Computed values

[HSE06+D3(BJ)] S vacancy near the interface of amorphous SiO2 on monolayer MoS2, interface 1, 1.5 Å into the single-layer MoS2, bonded to 3 Mo (remark: one site in one model; a broken-symmetry spin state; this method missed its lab check): Fermi-contact term A_iso for Mo-95, atom of highest spin density, q = -1 = 39.8 MHz